Calculated properties

K3Bi3ZrS8 [R-3m, No. 166] by r²SCAN+rVV10 -> cell volume per atom 27.6 Å³ per atom